Simulation summary

Crystal  Symmetry  System  Functional  Result
Ru  P63/mmc, #194  substitutional-interstitial Mo-O pair (Mo on the Ru site), supercell of 96 sites, pair distance 2.78 Å, 3 shared host neighbours, O with 4 neighbouring Ru  DFT-r2SCAN  change in the relaxation volume on pairing -0.2 Å³; largest displacement of a host atom 0.36 Å; Bader charge of Mo 0.82 e; shortest Mo-Ru distance 2.63 Å; displacement of Mo off the lattice site 0.03 Å; Bader charge of O -0.97 e
Mo  Im-3m, #229  pair of O atoms occupying interstitial sites, supercell of 108 sites, d(O–O) = 2.30 Å, 2 host neighbors in common, CN(O–Mo) = 4 each  DFT-r2SCAN  change in the relaxation volume on pairing 0.7 Å³; largest displacement of a host atom 0.31 Å; Bader charge of O -1.22 e; shortest O-Mo distance 1.95 Å